First-principles data

formula; space group; case; theory; remark; mean of the two principal surface stresses (tension positive) [N/m]
CsNH2SO3; P21/c; (100) surface, ending in H over O; r2SCAN; -; 0.1
cubic BaHg (111); Pm-3m, cubic; top layer a half-occupied layer of Hg, then Ba; r2SCAN; -; 0.6
orthorhombic CuKS4Tb2 (100); Cmcm, orthorhombic; top layer CuKS4Tb2, then CuKS4Tb2; r2SCAN; 4f levels left out; 0.3
rhombohedral Ag6F12Si (0001); R-3, rhombohedral; top layer 3 F, then 3 F and 3 Ag; r2SCAN; -; 0.9